Calculated properties

HSE predicts that Bi2HfSb (Cmc21) has a calculated E_g of 0.00 eV.
rVV10 gives C12H8AuN5O3 (C2) (under biaxial strain of -0.75% in the (001) plane) (remark: doubtful) a hole effective mass (harmonic mean over directions) of 2.417 m0.
rev-vdW-DF2 gives P2Te2S (R-3m) (remark: doubtful) a CBM effective mass of 0.10 m0.
GGA-PBEsol gives AlNdH6 (R-3m) (remark: not the ground state) an atomic volume of 8.6 Å^3/atom.
GGA-PBEsol gives PbAg4Au4 (I4/mmm) a calculated E_g of 0.00 eV.
SCAN+rVV10 gives HSbS2 (C2/m) (remark: doubtful) a hole effective mass (harmonic mean over directions) of 0.771 m0.
GGA-PBEsol gives Os3W (Pmmn) (remark: without LO-TO splitting) a highest optical phonon frequency at Γ of 198 cm-1.
PET-OMat-S (machine-learned potential) predicts that Sc2Y3SiTe5 (C2/m) (under biaxial strain of -1.6% in the (010) plane) has an atomic volume of 28.8 Å^3/atom.
r²SCAN predicts that MgCd2Zn4Te7 (R3m) has an atomic volume of 31.1 Å^3/atom.
SCAN predicts that Mg2BeCd2HgSe6 (Pm) has a formation energy of -0.86 eV per atom.
WC gives TiMnRh2 (P4/mmm) (on the lattice of ScMnRh2) an orbital moment m_orb of the most strongly magnetic element of 0.025 μB.
PET-OMat-S (machine-learned potential) gives Ni5Ir (C2/m) a formation energy of 0.01 eV per atom.